Simulation summary

crystal & symmetry & functional & calculated direct band gap [eV] \\
\hline
Cs2AgIrCl6 & P-3m1 & M06-HF & 9.845 \\